First-principles data

- BaCu2GeS3Se (P1, No. 1): r2SCAN wavenumber of the lowest-lying optical phonon at the Brillouin zone centre (negative if imaginary) 35.02 cm^-1
- TiAgAl5 (P4/mmm, No. 123): mBEEF average DOS within approximately ±0.2 eV of the Fermi level 0.363 states/eV per atom
- LaMgNi2Ga2 (P-3m1, No. 164), under 9 GPa: HSE06 atomic volume 16.6 A^3/atom
- V4AuAlC2 (P-6m2): MS2 (remark: doubtful: it includes the strain energy of another functional's geometry) formation energy -0.45 eV per atom